{"formula": "TiNbO4", "sg": "F222", "xc": "DFT (PBEsol)", "cell volume per atom [Å³ per atom]": 12.1}